DFT results

Crystal, Symmetry, Functional, Re(ε) at 633 nm, Imaginary permittivity ε″ at 633 nm
La2Pd4Ge3P, "P-4m2, tetragonal", DFT (r2SCAN), 0.05, 13
UCo2Ge2, I4/mmm, DFT (r2SCAN), 3.5, 16
La5Bi4Se, "Immm, orthorhombic", r²SCAN+rVV10, 9.6, 9.4
BaCuAgSb2, "P4/nmm, tetragonal", r²SCAN+rVV10, 9.4, 8.7
Y4RuPd2, R-3m, DFT (r2SCAN), -2.6, 11
Ca2Pt2Si3, "Cmcm, orthorhombic", DFT (r2SCAN), 7.0, 13
Hf2PdAl3, "P6_3/mmc, hexagonal", DFT (r2SCAN), 2.0, 20
Ti3NbIn2, "P-3m1, trigonal", DFT (r2SCAN), 0.87, 27
WCrRuPt, "Pmmm, orthorhombic", DFT (r2SCAN), -4.5, 38
CaIrSi, "P4/nmm, tetragonal", DFT (r2SCAN), 1.2, 14
Y6PtAs2Se3, "C2/m, monoclinic", DFT (r2SCAN), 2.5, 4.9
LaMgPt2Ga, "I-4m2, tetragonal", DFT (r2SCAN), -6.3, 11
Mg2Ag3In, "C2/c, monoclinic", DFT (r2SCAN), -22, 20
AgAuZn6, "R-3, rhombohedral", DFT (r2SCAN), -11, 28
ZrPdAs, P-62m, DFT (r2SCAN), 8.2, 18
Sc2GaSi, P21/m, DFT (r2SCAN), 7.1, 13